Calculated properties

Q: What does r²SCAN give for the neutral $\mathrm{V_{O}}$ defect (next to 2 Nb) in orthorhombic CsNbWO$_{6}$ in Imma (supercell size: 36 atoms)?
A: The largest spin moment on one atom is 0.186 μB.